Computed values

amorphous indium gallium oxide with an atomic In:Ga ratio of 1:5, O atom (bonded to 1 In and 2 Ga; 3.10 Å from the defect) at an O vacancy holding one H (charge -1; as H on metal; the missing O was bonded to 1 In and 2 Ga; nearest metals Ga at 1.4 Å, Ga at 1.6 Å, In at 2.4 Å, Ga at 2.9 Å and Ga at 3.4 Å) by LAK on r²SCAN geometries (remark: such values missed their lab check; a learned potential made the glass; metals trap two of the electrons, and in HSE06 such forms are almost never as stable as charge +1) => quadrupole coupling C_Q of ¹⁷O 5.94 MHz
orthorhombic HfO2 (Pca21, No. 29), pair made of a carbon atom occupying an oxygen lattice site and a fluorine atom occupying an oxygen lattice site, charge +2, spin 1/2, on the O site with 3 Hf at a mean 2.10 Å and the O site with 3 Hf at a mean 2.10 Å, about C1 symmetry, nucleus: O with 1 C at 1.43 Å and 2 Hf at 2.06 to 2.19 Å, 1.43 Å from the atom with the most spin by hybrid DFT (HSE06) (remark: the electron may be partly the host's own) => net p spin on the atom (in its PAW sphere) 0.101 electrons